Computed values

Formula	Case	Method	Remark	Resistance per length (8 nm wide trench) [Ω/μm]	Resistance per length (10 nm wide trench) [Ω/μm]	Resistance per length (15 nm wide trench) [Ω/μm]	Resistance per length (20 nm wide trench) [Ω/μm]	Resistance per length (50 nm wide trench) [Ω/μm]	Resistance per length (12 nm wide trench) [Ω/μm]
polycrystalline fcc gold wire with 1 nm of insulating liner	aspect ratio of 2, T = 295 K, totally diffuse walls, grain length matching line width	PBEsol + a Boltzmann-Landauer line model	not checked against measurements; some of the line model's inputs missed their lab checks; the grain boundaries' resistance may not be converged; the grain boundaries' resistance may depend on the cell	1770	833	234	100	8.57	464